DFT results

Q: What does PBEsol give for HfNi3Si4 (space group Pm, no. 6) (under biaxial strain of -3% in the (010) plane)?
A: The density of electronic states g(E) within roughly 0.2 eV on either side of the Fermi level is 0.425 states/eV per atom, the strain-induced change in total energy is 20.49 meV per atom and the average in-plane stress (tensile positive) is -8.121 GPa.

Task: estimate the PBEsol result for Cr2ZrTi2CO4 (space group Imm2, no. 44).
Answer: density of electronic states g(E) within roughly 0.2 eV on either side of the Fermi level 0.612 states/eV per atom, spin polarization near the Fermi level 27.49 % and maximum spin magnetic moment on a single atom 1.976 μ_B

Task: estimate the PBEsol result for Sc2Pd2Sn (space group P4/mbm, no. 127).
Answer: density of electronic states g(E) within roughly 0.2 eV on either side of the Fermi level 0.601 states/eV per atom, polycrystalline shear modulus in the Voigt-Reuss-Hill approximation 37.54 GPa, VRH Young's modulus 101.5 GPa, C11 172.0 GPa, C12 87.93 GPa and C13 95.93 GPa

Q: What does PBEsol give for alpha-Hf?
A: The density of electronic states g(E) within roughly 0.2 eV on either side of the Fermi level is 0.821 states/eV per atom and the ⟨vF⟩ is 3.507 10⁵ m/s.

Q: What does r2SCAN give for Nb8Ta (space group I4/mmm, no. 139)?
A: The density of electronic states g(E) within roughly 0.2 eV on either side of the Fermi level is 1.437 states/eV per atom.

Task: estimate the r2SCAN result for TiCo2Si6 (space group P-3m1, no. 164) (under biaxial strain of -3% in the (11-20) plane).
Answer: density of electronic states g(E) within roughly 0.2 eV on either side of the Fermi level 0.333 states/eV per atom and average in-plane stress (tensile positive) -9.592 GPa

Task: estimate the LDA result for beta-PdCu.
Answer: density of electronic states g(E) within roughly 0.2 eV on either side of the Fermi level 0.997 states/eV per atom, ⟨vF⟩ 3.037 10⁵ m/s, polycrystalline shear modulus in the Voigt-Reuss-Hill approximation 55.73 GPa, VRH Young's modulus 153.3 GPa, C11 231.6 GPa and C12 191.5 GPa

Task: estimate the AM05 result for Zn4Cu3 (space group I4/mmm) (+3% uniaxial strain along [110]).
Answer: density of electronic states g(E) within roughly 0.2 eV on either side of the Fermi level 0.225 states/eV per atom

Task: estimate the TM result for URhAl (space group P-62m) (+1.5% uniaxial strain along [0001]).
Answer: density of electronic states g(E) within roughly 0.2 eV on either side of the Fermi level 1.219 states/eV per atom, spin polarization near the Fermi level 42.94 % and maximum spin magnetic moment on a single atom 1.929 μ_B
When unstrained URhAl (ZrNiAl type, P-62m) is measured, the ordered moment is 0.94 μB (for U, polarized neutron diffraction).

Task: estimate the PBEsol result for MnCoIn (space group I4mm, no. 107).
Answer: density of electronic states g(E) within roughly 0.2 eV on either side of the Fermi level 0.682 states/eV per atom, ⟨vF⟩ 3.134 10⁵ m/s, spin polarization near the Fermi level -35.25 %, maximum spin magnetic moment on a single atom 3.329 μ_B and orbital moment m_orb of the most strongly magnetic element 0.016 μ_B

Q: What does PBEsol give for Co4Ni (space group Immm, no. 71)?
A: The density of electronic states g(E) within roughly 0.2 eV on either side of the Fermi level is 1.103 states/eV per atom, the spin polarization near the Fermi level is -72.81 % and the maximum spin magnetic moment on a single atom is 1.624 μ_B.

Task: estimate the AM05 result for Re5Fe (space group Cmmm).
Answer: density of electronic states g(E) within roughly 0.2 eV on either side of the Fermi level 0.978 states/eV per atom, spin polarization near the Fermi level -4.39 % and maximum spin magnetic moment on a single atom 1.242 μ_B

Q: What does OFR2 give for A15 Ta3Au (under biaxial strain of -2% in the (111) plane)?
A: The density of electronic states g(E) within roughly 0.2 eV on either side of the Fermi level is 1.367 states/eV per atom.

Task: estimate the HSE03 result for Ti3IrPdIn3 (space group P-6, no. 174).
Answer: density of electronic states g(E) within roughly 0.2 eV on either side of the Fermi level 0.476 states/eV per atom

Q: What does rev-vdW-DF2 give for MoP2 (space group C2/m) (-2.4% uniaxial strain along [001])?
A: The density of electronic states g(E) within roughly 0.2 eV on either side of the Fermi level is 0.295 states/eV per atom.

Q: What does r2SCAN give for Zr6CrSb2 (space group P-62m, no. 189) (uniaxial [1-100] strain of -1.5%, laterally clamped)?
A: The density of electronic states g(E) within roughly 0.2 eV on either side of the Fermi level is 0.823 states/eV per atom, the strain-induced change in total energy is 2.534 meV per atom and the tension-positive uniaxial stress is -2.610 GPa.

Q: What does r2SCAN give for InTe (space group Fm-3m) (-1% uniaxial strain along [110])?
A: The density of electronic states g(E) within roughly 0.2 eV on either side of the Fermi level is 0.477 states/eV per atom, the ⟨vF⟩ is 9.500 10⁵ m/s, the strain-induced change in total energy is 0.489 meV per atom and the tension-positive uniaxial stress is -0.459 GPa.

Q: What does PBEsol give for Al3Y3AgCuZn (space group P-6, no. 174)?
A: The density of electronic states g(E) within roughly 0.2 eV on either side of the Fermi level is 0.536 states/eV per atom.

Q: What does HSE06 give for DyCu3B2 (space group P6/mmm, no. 191) (remark: doubtful)?
A: The density of electronic states g(E) within roughly 0.2 eV on either side of the Fermi level is 0.634 states/eV per atom.

Q: What does SOGGA11 give for Sr2CuPd3P4 (space group P-4m2, no. 115) (at the lattice parameters of Sr2CuNi3P4)?
A: The density of electronic states g(E) within roughly 0.2 eV on either side of the Fermi level is 0.323 states/eV per atom.

Task: estimate the r2SCAN result for Rh4PtSi2 (space group R-3m, no. 166).
Answer: density of electronic states g(E) within roughly 0.2 eV on either side of the Fermi level 0.577 states/eV per atom, polycrystalline shear modulus in the Voigt-Reuss-Hill approximation 44.96 GPa, VRH Young's modulus 125.9 GPa, C11 306.2 GPa, C12 249.7 GPa and C13 172.2 GPa

Task: estimate the r2SCAN result for Ti2MoCu6 (space group P6/mmm, no. 191) (P = 4.5 GPa).
Answer: density of electronic states g(E) within roughly 0.2 eV on either side of the Fermi level 0.353 states/eV per atom

Q: What does BEEF-vdW give for VCrPt6 (space group P4/mmm)?
A: The density of electronic states g(E) within roughly 0.2 eV on either side of the Fermi level is 1.027 states/eV per atom, the spin polarization near the Fermi level is 51.05 % and the maximum spin magnetic moment on a single atom is 3.178 μ_B.

Q: What does BLYP give for PtRhNiAl3 (space group P4mm) (+2.4% uniaxial strain along [110], other dimensions held)?
A: The density of electronic states g(E) within roughly 0.2 eV on either side of the Fermi level is 0.400 states/eV per atom.

Q: What does HSE06 give for RuPtCu2Al2 (space group Fmm2, no. 42) (at the lattice parameters of RuCoCu2Al2)?
A: The density of electronic states g(E) within roughly 0.2 eV on either side of the Fermi level is 0.546 states/eV per atom.

Task: estimate the r2SCAN result for NiSi (space group Pmmn, no. 59) (+1.2% shear deformation between [100] and [001]).
Answer: density of electronic states g(E) within roughly 0.2 eV on either side of the Fermi level 0.258 states/eV per atom, ⟨vF⟩ 6.166 10⁵ m/s, strain-induced change in total energy 0.647 meV per atom and shear stress 1.522 GPa

Task: estimate the HSE06 result for MgIr2Ga2 (space group P4/mbm) (at 1.5 GPa).
Answer: density of electronic states g(E) within roughly 0.2 eV on either side of the Fermi level 0.194 states/eV per atom

Task: estimate the r2SCAN result for La2YBiTe2 (space group Imm2, no. 44) (+2.4% strain applied along the [001] axis).
Answer: density of electronic states g(E) within roughly 0.2 eV on either side of the Fermi level 0.555 states/eV per atom, strain-induced change in total energy 3.296 meV per atom and tension-positive uniaxial stress 1.286 GPa

Task: estimate the r2SCAN result for PbGeSi (space group P-3m1, no. 164).
Answer: density of electronic states g(E) within roughly 0.2 eV on either side of the Fermi level 0.411 states/eV per atom

Q: What does optB86b-vdW give for Ta6FeAlGa (space group P-6, no. 174)?
A: The density of electronic states g(E) within roughly 0.2 eV on either side of the Fermi level is 0.603 states/eV per atom.

Q: What does PBEsol give for Ir5Ni (space group Cmmm, no. 65)?
A: The density of electronic states g(E) within roughly 0.2 eV on either side of the Fermi level is 1.248 states/eV per atom.

Task: estimate the BEEF-vdW result for TiV3In2Ge2 (space group P3m1, no. 156).
Answer: density of electronic states g(E) within roughly 0.2 eV on either side of the Fermi level 0.942 states/eV per atom